Simulation summary

Within DFT (r2SCAN), TiS2 (space group P-3m1) (remark: doubtful) is found to have a density of states within about 0.2 eV of the Fermi level of 0.106 states/eV per atom.
Within DFT (PBE), the cubic boron arsenide(110) surface (d_slab = 5.1 Å) is found to have a work function of 5.50 eV.
Within DFT (PBEsol), a neutral Ga-on-As antisite (next to 4 Ga) in Ga2AlPAs2 (space group P3m1) (24-atom cell) is found to have a mean outward shift of the defect site's first shell of neighbours of 0.015 Å and a largest shift of a host atom of 0.059 Å.
Within DFT (PBE), Ga substituting for Si in orthorhombic ZnSiN2 (space group Pna21) (12.5% Ga) (remark: doubtful: the moment doesn't fit the electron count, so bands are partly filled on this k-mesh) is found to have a calculated widest gap near the Fermi level of 2.983 eV and a calculated gap between filled and empty levels of 0.000 eV.
Within DFT (PBEsol), the tetragonal diiron boride(101) surface (space group I4/mcm) (d_slab = 6.4 Å) is found to have a magnetic moment of 1.33 μB/atom.
A substitutional N impurity at the O site (4-fold site) in monoclinic Na2Cu2TeO6 (space group C2/m) (on 1 of 24 sublattice sites) was studied in DFT (PBE), where its net spin moment of the cell equals 1 μB and its largest spin moment on one atom equals 0.556 μB.
the CsGaS2-mC16(100) surface (d_slab = 10.7 Å) was studied in DFT (PBE), where its calculated band gap equals 2.51 eV.
A (111) film of Co (about 8 Å thick, with Pd for the outermost Co) was studied in DFT-LDA, where its work function equals 5.47 eV.
Within PBE+D3(BJ), a sheet of HfZrO3Te (space group Pmm2) (1 layer) is found to have a mean distance to the nearest neighbour of 2.177 Å, a height between the outermost atoms of 5.753 Å, a lattice constant a of 3.233 Å and a lattice constant b of 3.992 Å.
The (11-20) surface of CoNiCu (space group P3m1) (6.2 Å film) was studied in DFT (PBEsol), where its mean distance to the nearest neighbour equals 2.367 Å, its distance between the film's outermost nuclei equals 4.922 Å and its shortest distance between two atoms equals 2.296 Å.
A nanosheet of WMo2S4Se2 was studied in PBE+rVV10L, where its electron affinity equals 3.87 eV.
Within DFT (r2SCAN), the orthorhombic Hf2TiCN2(010) surface (space group Imm2) (d_slab = 6.8 Å) (remark: doubtful: it includes the strain energy of another functional's geometry) is found to have a surface energy of 1.68 J/m2.
A nanosheet of chromium triiodide was studied in DFT (r2SCAN), where its electron affinity equals 4.38 eV.
the hexagonal zinc metatitanate(11-20) surface (d_slab = 10.1 Å) was studied in DFT (PBE), where its ionization potential equals 7.02 eV.
A substitutional Ga impurity at the In site in orthorhombic YScInN3 (space group Imm2) (on 1 of 5 sublattice sites) was studied in DFT (PBE), where its lattice constant a equals 3.338 Å, its lattice constant b equals 4.700 Å, its lattice constant c equals 9.956 Å, its mean distance from the doped site to its 6 nearest neighbours equals 2.351 Å and its change in volume per atom equals -0.963 %.
A substitutional Ge impurity at the N site in willemite-II silicon nitride (on 1 of 16 sublattice sites) was studied in DFT-LDA (remark: doubtful: it includes the strain energy of another functional's geometry), where its substitution energy equals 7.76 eV.
Within DFT (PBEsol), the CuAl2-type iron distannide(101) surface (d_slab = 4.1 Å) (remark: not the ground state) is found to have a mean distance to the nearest neighbour of 2.529 Å, a distance between the film's outermost nuclei of 2.510 Å and a shortest distance between two atoms of 2.393 Å.
Within DFT-LDA, the (110) surface of Ag4WO4 (space group I4/mmm) (9.9 Å film) is found to have an electron affinity of 4.25 eV.
trigonal Ca3PbI8 (space group P-3m1) was studied in PBE+D3(BJ), where its density equals 4.640 g/cm³, its mean distance to the nearest neighbour equals 3.134 Å, its lattice constant a equals 8.956 Å, its lattice constant c equals 6.918 Å, its mean distance from Pb to its 6 nearest neighbours equals 3.220 Å and its mean distance from Ca to its 6 nearest neighbours equals 3.126 Å.
N substituting for S (next to 2 Zn) in MgCd2ZnS2O2 (space group Amm2) (1 in 8) was studied in DFT (PBE), where its substitution energy equals 4.05 eV.
In3Ga2AlN6 (space group Cm) was studied in PET-OMAD-S (machine-learned potential), where its volume equals 13.1 Å³/atom.
Within DFT (PBEsol), a substitutional Mn impurity at the Co site in fluorite-type cobalt disilicide (on 1 of 8 sublattice sites) is found to have a lattice constant a of 5.325 Å, a mean distance from the doped site to its 8 nearest neighbours of 2.327 Å and a change in volume per atom of 1.067 %.
Within DFT (PBEsol), the (110) surface of FeIrAl2 (space group Fm-3m) (6.2 Å film) is found to have a density of states within about 0.2 eV of the Fermi level of 1.115 states/eV per atom, a spin polarisation near the Fermi level of -67.01 % and a largest spin moment on one atom of 1.981 μB.
A substitutional Mg impurity at the Na site in rhombohedral NaLiTa2O6 (space group R3) (on 1 of 4 sublattice sites) was studied in DFT (PBE) (remark: doubtful), where its substitution energy equals 0.14 eV.
A nanosheet of monoclinic WMoS2Se2 (space group Cm) (layer count 2) was studied in PBE+D3(BJ) (remark: doubtful), where its electron affinity equals 4.05 eV.
The (100) surface of Ni2CuSn (space group Ama2) (8.5 Å film) was studied in DFT (PBEsol), where its surface energy equals 1.42 J/m2.
A substitutional Y impurity at the Zr site in rhombohedral HfZrC2 (space group R-3m) (biaxially strained by +1% in the (0001) plane ({111} in cubic notation), substituted fraction 1/8) was studied in DFT-LDA, where its density of states within about 0.4 eV of the Fermi level equals 0.174 states/eV per atom.
Within PBE+D3(BJ), a neutral Mo self-interstitial in monoclinic Mo3ReS6Se2 (space group Cm) (24-atom simulation cell, with respect to the elemental phases) (remark: doubtful: the cells may differ in a second way, such as a distortion that only some of them made, so their differences needn't come from the stated change) is found to have a formation energy of 1.23 eV.
rhombohedral InGaSe2 (space group R3m) was studied in PBE+D3(BJ), where its hole mass (harmonic mean over directions) equals 0.120 m_e, its shear modulus (Hill average) equals 17.24 GPa, its Young's modulus (Hill average) equals 43.04 GPa, its elastic constant C11 equals 74.98 GPa and its elastic constant C12 equals 21.71 GPa.
Within DFT (PBEsol), a substitutional Br impurity at the S site (site 1 of 6) in trigonal CdZn5S6 (space group P3m1) (on 1 of 18 sublattice sites) (remark: doubtful) is found to have a substitution energy of 1.63 eV.
A neutral vacant Pd site in monoclinic PtPdSi2 (space group P2_1/m) (32-atom host supercell) was studied in DFT (PBEsol), where its density of states within about 0.4 eV of the Fermi level equals 0.254 states/eV per atom.
Within DFT-LDA, tetragonal hafnium nitride (space group I4/mmm) is found to have a density of states within about 0.4 eV of the Fermi level of 0.306 states/eV per atom.